* Rb2CaThS4 (P2/m, #10): r2SCAN+rVV10 hole mass (harmonic mean over directions) 1.213 m_e
* Be2PbS3 (P-3m1, #164): PET-OMat-S (machine-learned potential) formation energy -0.39 eV per atom
* Ti2CuGe (P4/mmm, #123): PBEsol formation energy -0.42 eV per atom
* L12 TaRh3 (Pm-3m), +2.4% uniaxial strain along [001]: PBEsol (remark: without LO-TO splitting) highest zone-center phonon 226 cm⁻¹
* Mg2ScAl (P4/mmm, #123): LDA lowest optical phonon at the zone centre (negative if imaginary) 198.5 cm⁻¹
* PtPd3 (Cmmm): PBEsol electron-phonon coupling constant λ 0.357, electrons' mean free path at 300 K 6.775 nm
* KTlSeS (Ima2), +1.5% uniaxial strain along [010]: HISS+SOC calculated band gap 2.39 eV
* VRu2Si (P4/mmm): rev-vdW-DF2 density of states within about 0.2 eV of the Fermi level 0.707 states/eV per atom, mean Fermi velocity 3.611 10⁵ m/s
* CaMg3La2 (P4/mmm, #123): PET-OMat-S (machine-learned potential) volume 31.3 Å³ per atom
* LaRhSi (P4/nmm): PBEsol lowest optical phonon at the zone centre (negative if imaginary) 96.00 cm⁻¹
* OsGaCl6 (R-3m, #166): HSE12 (remark: not the ground state) calculated band gap 1.40 eV
* Ba2Ca4HfO8 (I4/mmm, #139): HSE06+BSE refractive index at 589 nm with excitons 1.991